Task: estimate the DFT (PBEsol) result for the band of the antisymmetric Al-F stretch of F bonded to two Al (mixed with the motion of the slab's own bonds; skeletal bend at Al bonded to three F and three O; the lower in wavenumber of 2 such; 8 modes per cell) on fluorinated α-Al2O3(0001), with 15.3 bridging F per nm² (1.4 nm² supercell) (remark: such values missed their lab check in r2SCAN+rVV10; less sure, as it couples to atoms that were held).
Answer: intensity-weighted band center in the harmonic approximation 491 cm-1

Q: What does HSE06 on r2SCAN geometries give for an O atom (bonded to 1 In, 1 Ga and 1 Zn; 1.88 Å from the defect) at interstitial H (charge -1; as a hydroxyl; nearest metals Zn at 2.2 Å, In at 2.4 Å, In at 2.6 Å, Ga at 2.7 Å and Zn at 3.2 Å) in amorphous phase of In-Ga-Zn-O with 4:1:1 cation stoichiometry (remark: such values missed their lab check; a learned potential made the glass; the structure isn't a minimum in HSE06; metals trap two of the electrons, and in HSE06 such forms are almost never as stable as charge +1; includes a lasting rearrangement of the glass)?
A: The ¹⁷O quadrupolar coupling constant C_Q is 5.66 MHz.

Task: estimate the PW6B95-D3(BJ)//ωB97X-D3(BJ) result for the reactant complex of the gas-phase oxygen transfer RhCl3 + N2O → RhOCl3 + N2 (singlet) (remark: not checked against measurements; a ground state's spin is unsure).
Answer: H − H(separated reactants) at 298 K -37.7 kJ/mol

Task: estimate the r2SCAN with HSE06 band edges result for interstitial W in zinc-blende ZnSe in F-43m (in the growth that favours it most, with chemical potentials relative to the elements of 0 eV for W) (remark: a lower state may be missing; an unsure finite-size correction; not checked against measurements).
Answer: energy of formation for net charge +4 with the electron chemical potential at the VBM 3.00 eV and energy of formation for net charge +3 with the electron chemical potential at the VBM 2.10 eV

Task: estimate the LAK on r2SCAN geometries result for a Ga atom (with a share of the trapped electrons; neighbours O at 1.88, 1.97, 2.16 and 2.35 Å; nearest metal Zn at 2.65 Å; 1.62 Å from the defect) at an O vacancy (charge 0; the missing O was bonded to 1 In, 1 Ga and 1 Zn; nearest metals Ga at 1.6 Å, Zn at 1.6 Å, In at 2.0 Å, In at 3.5 Å and Ga at 3.6 Å) in amorphous In-Ga-Zn oxide (In:Ga:Zn = 2:1:2) (remark: such values missed their lab check; a learned potential made the glass; the sign means little, as η is near 1).
Answer: ⁷¹Ga C_Q 23.3 MHz and EFG tensor asymmetry 0.98

Task: estimate the HSE06-D3(BJ) result for the band of the antisymmetric Hf-Cl stretch of Cl bonded to Hf (one mode per cell) at the reacting site after the step N-H* + HfCl4 → N-HfCl3* + HCl on α-cristobalite SiO2(101) with 4.9 NH2 per nm² (1.6 nm² cell) (remark: not checked against measurements; one of several forms of this termination; the product may have lower forms; less sure, as it couples to atoms that were held).
Answer: absolute IR intensity A per cell (E-field perpendicular to the surface) 12 km/mol

Q: What does LAK ΔSCF on r2SCAN geometries give for an O atom (neighbours Zn at 1.83 Å (which has 3 O), Zn at 1.92 Å (4 O), In at 2.10 Å (4 O); 3.96 Å from the defect) at an O vacancy holding one H (charge -1; as H on metal; the missing O was bonded to 3 In and 1 Zn; nearest metals Zn at 1.9 Å, In at 2.2 Å, In at 2.6 Å, In at 3.1 Å and Zn at 3.7 Å) in amorphous In-Ga-Zn oxide (In:Ga:Zn = 1:1:2) (remark: not checked against measurements; a learned potential made the glass; metals trap two of the electrons, and in HSE06 such forms are almost never as stable as charge +1; includes a lasting rearrangement of the glass; without the cell's charged background, about 0.2 eV higher per unit of positive charge)?
A: The O 1s core-level binding energy shift relative to the O average in the defect-free film is -1.04 eV.

Q: What does r2SCAN meta-GGA give for a freestanding [110]-oriented nanowire, 0.79 nm in diameter, of Mo in Im-3m (14 atoms/cell) (remark: not checked against measurements; magnetic here, unlike the bulk, perhaps spuriously)?
A: The E − E_bulk per atom at 0 K is 1.643 eV per atom and the energy relative to bulk, normalised to the nominal surface area (T = 0 K) is 3.32 J/m^2.

Task: estimate the PBEsol on r2SCAN geometries result for Cr substituting for Rh at the unstable stacking fault for 1/6[11-2] slip on (111) in Rh in Fm-3m (remark: not checked against measurements; this method finds another magnetic state).
Answer: E_seg at the site nearest the fault plane, negative for binding 0.077 eV and E_seg at the most stable site near the fault, negative for binding -0.095 eV

Q: What does r2SCAN meta-GGA give for an O vacancy holding one H in amorphous In-Ga-Zn oxide (In:Ga:Zn = 1:2:1) (charge -1, with H bonded to Ga at 1.53 Å, and 2.55 Å from the nearest O) (remark: a learned potential made the glass; this method's wavenumbers just missed their lab check)?
A: The wavenumber of the stiffest harmonic H mode is 2030 cm-1 and the Bader net charge on hydrogen is -0.40 e.

Task: estimate the B2GP-PLYP-D3(BJ)//ωB97X-D3(BJ) result for the dissociative (e,2e) reaction of gas-phase MoBr(CO)3 leading to neutral Mo(CO)3 and the Br⁺ ion (remark: not checked against measurements).
Answer: thermochemical threshold at 0 K 14.66 eV

Task: estimate the LAK on r2SCAN geometries result for an O atom (bonded to 3 In and 1 Ga; 2.47 Å from the defect) at interstitial H (charge -1; as H on metal; nearest metals In at 1.9 Å, Zn at 1.9 Å, In at 2.3 Å, Ga at 3.1 Å and In at 3.3 Å) in amorphous InGaZnO4 of low density (4.75 g/cm³) (remark: such values missed their lab check; a learned potential made the glass; usually not the lowest form at this charge; includes a lasting rearrangement of the glass).
Answer: ¹⁷O quadrupolar coupling constant C_Q -2.75 MHz

Q: What does r2SCAN+rVV10 on rescaled rev-vdW-DF2 geometries give for F in place of one Ru atom in the top plane of the stepped Ru(10-15) surface (F relaxes off the site) (remark: the same calculation in rev-vdW-DF2 missed its lab check on pure metals)?
A: The E_f(F_Ru) vs. HF(g) − 0.5 H2(g) and solid Ru is -0.44 eV and the segregation energy relative to the equivalent site 3.9 Å below the surface (negative if this site is favored) is -4.83 eV.

Q: What does r2SCAN meta-GGA give for polar orthorhombic (Pca21) HfO2 with Si on 6.25% of the cation sites, with the dopants filling adjacent cation planes in turn, normal to the polar phase's c axis (stress-free, Hf30Si2O64 cell, uniform polarization reversal with the polar and spacer layers swapping roles) (remark: not checked against measurements; another path to the same state is lower)?
A: The energy barrier for polarization reversal is 37.5 meV per formula unit.

Task: estimate the optB88-vdW//r2SCAN+rVV10 result for an inhibitor layer of (dimethylamino)trimethylsilane (bound by SiMe3(NMe2) → SiC5H14N* + ½ H2) on bare W(110) surface (1.48 nm² surface unit cell) (remark: r2SCAN+rVV10 missed its lab check on layers' densities and losses).
Answer: ΔE_rxn per added molecule, 0 → 0.7 nm⁻² -1.34 eV, ΔE_rxn per added molecule, 0.7 → 1.3 nm⁻² -1.13 eV and ΔE_rxn per added molecule, 1.3 → 2 nm⁻² -1.19 eV

Q: What does harmonic transition-state theory on rev-vdW-DF2 give for the surface reaction CH3CHCHC_ads → CH2CHCHC_ads + H_ads on single-crystal Ni(111) (remark: this method missed its lab check on barriers)?
A: The log10 of the forward rate coefficient in s⁻¹ at 200 °C is 9.1, the log10 of the forward rate coefficient in s⁻¹ at 300 °C is 9.7, the log10 of the forward rate coefficient in s⁻¹ at 400 °C is 10.1 and the log10 of the reverse reaction rate per site in s⁻¹ at unit coverages and 300 °C is 6.3.

Task: estimate the LC-ωPBE-D3(BJ)/SMD//B3LYP-D4 result for Si nitride Si-N scission by NH3 (Si(OH)3-NHSiH3 cluster, aqueous phase) (associative pathway, 3 additional explicit waters, etchant concentration 1 mol/L) (remark: this method missed its lab check; the change with temperature is unreliable; ωB97M-V's Si-N barriers are far below those from measured etch rates).
Answer: common logarithm of the transition-state theory (TST) rate per bond per second in 1 molar etchant at 80 °C -1.5

Task: estimate the harmonic transition-state theory on RPBE//rev-vdW-DF2 result for C2H6* → C2H5* + H* on Al/Rh-terminated RhAl(110).
Answer: log10 of the reverse reaction rate per site in s⁻¹ at unit coverages and 300 °C 9.0 and log10 of the reaction probability per gas-surface collision at 300 °C -11.9

Task: estimate the r2SCAN-D4/SMD//B3LYP-D4 result for the GeH(SiH3)2-GeH3/OH⁻ etch reaction (SiGe cluster model, Ge-Ge bond breaking, aqueous) (3 additional explicit water molecules, 1 M etchant, direct pathway without adduct formation) (remark: this method missed its lab check; the change with temperature is unreliable; ωB97M-V's barriers for Ge and SiGe are far above those from measured etch rates).
Answer: common logarithm of the transition-state theory (TST) rate per bond per second in 1 molar etchant at 80 °C -3.5

Q: What does PBEsol on r2SCAN geometries give for Pt diffusing by the vacancy mechanism in Ti5Si3 in P63/mcm (replacing titanium, with a titanium-site vacancy as its partner) (remark: not checked against measurements; a lower electronic state may exist; activation energies built on it missed their lab check)?
A: The diffusion barrier along [001] is 2.84 eV, the upper-bound activation energy for migration in three dimensions is 3.10 eV and the highest saddle-point energy for solute jumps, relative to the most stable solute–vacancy pair is 2.42 eV.

Q: What does rev-vdW-DF2 give for the elementary step CN_ads → C_ads + N_ads at the Si-terminated NbSi2(10-12) surface (remark: not checked against measurements; the surface itself rearranges)?
A: The reaction energy relative to isolated adsorbed species, without coadsorbate interactions is -0.46 eV.

Task: estimate the ωB97M-V/C-PCM//B3LYP-D4 result for the attack by the O atom of aqueous NH2OH on Ta2O5 (modeled by the TaO(OH)2-OTaO(OH)2 cluster) with rupture of the Ta–O bond (3 extra explicit H2O, [etchant] = 1 M, incoming ligand coordinates to the metal first) (remark: this method missed its lab check; includes the metal's uptake of water; the metal may hold too few waters; forms with a further bridge, which can be much lower, were left out).
Answer: Gibbs energy ΔG of the post-reactive complex relative to the reactants at infinite separation (25 °C) -39.9 kJ/mol

Task: estimate the r2SCAN meta-GGA result for La-doped InGaZnO4 (R3m, 25% of Zn sites substituted, 3.1×10²¹ cm⁻³) (ordered uncharged dopants in a crystal with separate gallium and zinc layers, r2SCAN-optimized lattice of the undoped material, spin-orbit effects ignored) (remark: not checked against measurements).
Answer: ΔE_CBM (doped minus undoped, host cores aligned) 0.053 eV, unfolded spectral weight of the conduction band minimum 86 % and La character of the CBM 2.3 %

Task: estimate the ωB97M-V//ωB97X-D3(BJ) result for the Ru(CO)4 + Cl⁻ channel of DEA to gaseous RuCl(CO)4 (remark: not checked against measurements).
Answer: thermochemical threshold at 0 K -0.64 eV

Q: What does detailed balance with unit sticking on RPBE//rev-vdW-DF2 give for AlH(CH3)I adsorbed on the Al-terminated (110) surface of γ-TiAl (remark: the same calculation in rev-vdW-DF2 missed its lab check on binding energies; some starts fell apart, so it may be short-lived)?
A: The log10 of the desorption rate constant in s⁻¹ at 200 °C is 5.3, the log10 of the desorption rate constant in s⁻¹ at 300 °C is 7.4 and the log10 of the desorption rate constant in s⁻¹ at 400 °C is 8.9.

Q: What does harmonic transition-state theory on rev-vdW-DF2 give for Br loss from SiHBr* to give SiH* and Br* on the Si-terminated (10-11) facet of hexagonal-phase MoSi2 (remark: this method missed its lab check on barriers)?
A: The log10 of the forward rate coefficient in s⁻¹ at 200 °C is 9.2, the log10 of the forward rate coefficient in s⁻¹ at 300 °C is 9.8 and the log10 of the forward rate coefficient in s⁻¹ at 400 °C is 10.3.

Q: What does PBE0-D3(BJ)//ωB97X-D3(BJ) give for the gas-phase dissociative ionization e⁻ + Rh(NMe2)2 → Rh(NMe2) + NMe2⁺ + 2 e⁻ (remark: not checked against measurements; a ground state's spin is unsure; the ion is taken intact, though it has a lower isomer)?
A: The thermochemical threshold at 0 K is 11.29 eV.

Task: estimate the r2SCAN+rVV10 result for the reaction Si-O + HCl → Si-Cl + H-O of one molecule with one Si-O bond in OSG (SiCOH) with two methyl groups per three Si atoms (modeled as Si27C18O45H54) (pre-reaction complex at one representative 1.62 Å Si–O bond, attacked Si coordinated by 3 O and 1 C, leaving O by 2 Si, Si–O–Si angle 150°) (remark: the glass is a bond-switching model).
Answer: net atomic charge on the attacked Si (Bader) 3.15 e, Bader charge on the leaving O atom -1.64 e, Bader effective charge of the Cl atom originating from the molecule -0.41 e and Bader charge of the transferred hydrogen 0.38 e

Q: What does transition-state theory on HSE06-D3(BJ)//r2SCAN+rVV10 give for the reaction N-H* + GeCl4 → N-GeCl3* + HCl on a-Si3N4 with an areal density of 4.3 per nm² for NH2 and 4.3 per nm² for NH (1.16 nm² surface unit cell, gas-phase pressure of 10 Pa) (remark: r2SCAN+rVV10 missed its lab check on sticking probabilities; includes a surface proton's move; its edge-sharing tetrahedra may be unusually reactive; one patch of a glass that a learned potential made; the slab has a lower form)?
A: The k_B T² d ln k/dT for the reaction from the adsorbed state at 250 °C is 0.75 eV and the log10(k/s⁻¹) from the adsorbed state at 250 °C is 4.8.

Task: estimate the ωB97M-V//ωB97X-D3(BJ) result for the gas-phase dissociative ionization e⁻ + As(vinyl)3 → As(vinyl)2 + C2H3⁺ + 2 e⁻ (remark: not checked against measurements).
Answer: thermochemical threshold at 0 K 11.31 eV

Task: estimate the DFT (PBEsol) result for ordered Sc-for-Ga substitution (1 per 2 Ga sites) in GaN in P63mc (wurtzite phase, neutral GaScN2 cell with P3m1 symmetry, Sc ordered in complete (0001) layers, under uniaxial tensile stress along [0001]).
Answer: true tensile stress σ at ε = 1% 1.25 GPa, true tensile stress σ at ε = 2.5% 3.44 GPa, true tensile stress σ at ε = 5% 7.60 GPa, true tensile stress σ at ε = 7.5% 12.2 GPa, true tensile stress σ at ε = 10% 16.8 GPa and true tensile stress σ at ε = 12.5% 21.1 GPa

Q: What does LAK on r2SCAN geometries give for a Ga atom (neighbours O at 1.88, 1.93, 1.93, 1.97 and 2.10 Å; nearest metal In at 3.11 Å; 7.08 Å from the defect) at an O vacancy holding one H (charge 0; as H on metal; the missing O was bonded to 3 Ga; nearest metals Ga at 1.8 Å, Ga at 1.8 Å, Ga at 2.4 Å, Ga at 3.4 Å and Ga at 3.5 Å) in amorphous InGaO_x (In/Ga = 1/5) (remark: a learned potential made the glass; this form is never the stable one in HSE06)?
A: The s contribution to the local spin moment in the PAW sphere is 0.001 electrons, the n_p↑ − n_p↓ within the atomic PAW sphere is 0.001 electrons and the d-orbital spin population in the atom's PAW sphere is 0.001 electrons.